First-principles data

Crystal	Space group	Functional	Remark	Result
HgHfF₆	R3̄	AM05	doubtful: it relaxed to a cell whose proportions differ from the given one's by over 8%; without LO-TO splitting	highest-frequency Γ mode without LO–TO splitting 613 cm⁻¹
RbCsAgAu3P2	Cm	TM	-	hole effective mass (harmonic mean over directions) 0.320 m_e; alloy formation enthalpy from the I4̄m2 parent compounds RbCsAu₄P₂ and RbCsAg₄P₂ -4.318 meV per atom
HfRhPtAu	Pmmm	PBEsol	without LO-TO splitting	highest-frequency Γ mode without LO–TO splitting 196 cm⁻¹
BeMgSn2As4	I-42m	r2SCAN0	-	calculated band-gap energy 1.76 eV